Within RPBE, S at the Σ11 (332)[1-10] symmetric tilt grain boundary in bcc Mo (one solute atom per 0.93 nm²) (remark: only its sign in r2SCAN was checked against measurements) is found to have a solute-induced change in the work of separation per solute atom in the Rice-Wang model, lowest-energy site on either fracture surface (negative = embrittling) of -2.24 eV.